{"compound": "freestanding polar orthorhombic (Pmn2_1) HfO2 (110) slab with 8 cation layers", "system": "hkl relative to a 3.4 Å × 5.1 Å × 3.8 Å cell, unpassivated", "method": "r2SCAN+rVV10", "remark": "not checked against measurements", "mean nearest-neighbor cation–anion distance in cation layer 1 from the surface (two-face average) [angstrom]": 2.114, "mean nearest-neighbor cation–anion distance in cation layer 2 from the surface (two-face average) [angstrom]": 2.126, "mean nearest-neighbor cation–anion distance in cation layer 3 from the surface (two-face average) [angstrom]": 2.128, "mean nearest-neighbor cation–anion distance in cation layer 4 from the surface (two-face average) [angstrom]": 2.127}
{"compound": "Ga vacancy near the interface of Al2O3 on GaN(0001)", "system": "interface 1: Ga-polar GaN(0001) against Al2O3, site 6.1 Å into GaN with 4 N neighbours", "method": "hybrid DFT (HSE06)", "remark": "one site in one model; a metastable level; the defect moves or rebonds away from this site; a broken-symmetry spin state; this method missed its lab check", "E(+2/+1) − EV, with EV of GaN [eV]": 0.96, "conduction band minimum of GaN minus the (+2/+1) charge transition level [eV]": 2.25, "(+2/+1) charge transition level above the a-Al2O3 VBM [eV]": 1.33, "CTL (+2/+1) depth below the a-Al2O3 CBM [eV]": 4.11}
{"compound": "an isolated pair of neutral P and Cs atoms", "system": "lowest electronic state found, the interaction energy over the bare nuclei's repulsion", "method": "scalar-relativistic r2SCAN", "remark": "not checked against measurements", "Coulomb screening function at an internuclear distance of 2 Å": 0.000395, "Coulomb screening function at an internuclear distance of 2.2 Å": 0.000136, "Coulomb screening function at an internuclear distance of 2.4 Å": -1.72e-05, "Coulomb screening function at an internuclear distance of 2.6 Å": -0.000189}
{"compound": "Ir(CH2CHCH2)2(CH2CCH2) adsorbed on Si-terminated IrSi(011) (axes b < a < c)", "method": "rev-vdW-DF2", "remark": "this method missed its lab check", "formation energy E_f with respect to solid iridium and gaseous CH4 and H2 [eV]": 7.60}
{"compound": "Si-I", "system": "nitrogen-tin pair (N_Si–Sn_Si), q = -1", "method": "DFT (r2SCAN)", "remark": "such values missed their lab check; one k-point can split like atoms by about 0.3 eV; the frozen core may make Si's shifts 10 to 20% too large", "initial-state Si 2p core-level binding energy shift relative to the pristine crystal for an atom 2.3 Å from the defect center [eV]": 0.59, "initial-state Si 2p core-level binding-energy shift relative to the perfect crystal, averaged over 2 atoms 2.4 Å from the defect center [eV]": 0.59, "initial-state Si 2p core-level binding energy shift relative to the pristine crystal for an atom 3.4 Å from the defect center [eV]": -0.53, "initial-state Si 2p core-level binding-energy shift relative to the perfect crystal, averaged over 2 atoms 3.5 Å from the defect center [eV]": -0.57, "initial-state Si 2p core-level binding-energy shift relative to the perfect crystal, averaged over 5 atoms 3.7 Å from the defect center [eV]": -0.09, "initial-state Si 2p core-level binding-energy shift relative to the perfect crystal, averaged over 3 atoms 4.4 Å from the defect center [eV]": -0.36}
{"compound": "ZrAl", "space_group": "Cmcm", "system": "vacant aluminum site (Va_Al)", "method": "PBEsol + dilute-defect thermodynamics", "remark": "the same calculation in r2SCAN missed its lab check on diffusion in compounds", "effective formation energy at 300 °C in the stoichiometric crystal [eV]": 2.18, "effective defect formation energy E_f,eff from the local Arrhenius slope of concentration at 300 °C, off-stoichiometric with 0.2 at.% excess Al [eV]": 2.76, "effective defect formation energy E_f,eff from the local Arrhenius slope of concentration at 300 °C, off-stoichiometric with 0.2 at.% excess Zr [eV]": 1.60}
{"compound": "neutral complex [AuCl2(OH)(H2O)] in water", "system": "singlet with a square-planar ligand arrangement", "method": "B3LYP-D4/C-PCM with no outer waters", "minimum Au–Cl bond length [angstrom]": 2.320, "d_max(Au–Cl) [angstrom]": 2.328, "d(Au–OH) [angstrom]": 1.954, "d(Au–OH2) [angstrom]": 2.091}
{"compound": "gaseous C2H5Br", "system": "name: bromoethane", "method": "binary-encounter-Bethe (BEB) theory on Hartree-Fock orbitals with an ωB97M-V threshold", "remark": "not checked against measurements", "ionization rate constant Kiz for Maxwellian electrons at Te = 2 eV [m³/s]": 3e-16, "ionization rate constant Kiz for Maxwellian electrons at Te = 3 eV [m³/s]": 2.3e-15, "ionization rate constant Kiz for Maxwellian electrons at Te = 5 eV [m³/s]": 1.5e-14, "ionization rate constant Kiz for Maxwellian electrons at Te = 10 eV [m³/s]": 7.2e-14}
{"compound": "gaseous HfHCl", "system": "name: chlorohydridohafnium", "method": "ωB97M-V without VV10//ωB97X-D3(BJ)", "remark": "spin-contaminated", "dipole moment [D]": 1.53}
{"compound": "B-Ta2O5", "system": "hydrogen in an interstitial position (H_i)", "method": "r2SCAN with HSE06 band edges + a polaron self-interaction correction", "remark": "a lower state may be missing; a charge may not be stable; the host's gap is unsure; not checked against measurements", "(+/0) donor level above the valence band [eV]": 4.20, "(+/0) donor level below the conduction band [eV]": 0.54}
{"compound": "bare W(110) slab", "system": "reaction [S]* + Ru(EtCp)2 → EtCp* + [S]Ru(EtCp)* (Ru(EtCp)2 = bis(ethylcyclopentadienyl)ruthenium) at a full inhibitor layer of butanethiol (bound by BuSH → C4H9* + S* + ½ H2; 2.7 per nm²), 1.48 nm² surface unit cell", "method": "r2SCAN+rVV10", "remark": "not checked against measurements; a product has no bond to the surface, and might desorb; the separated products may be too high", "reaction energy to the fully separated products, referenced to the separated reactants [eV]": 6.56}
{"compound": "Ti(OMe)4 adsorbed on Ir(111), with a quarter layer of O in fcc hollows (2×2)", "system": "molecular adsorption, coverage 0.98 nm⁻²", "method": "rev-vdW-DF2", "remark": "not checked against measurements; counts from the monomer, though the vapour can be largely dimers; a bond of the surface opens", "E_ads (negative for stable adsorption) [eV]": -2.14}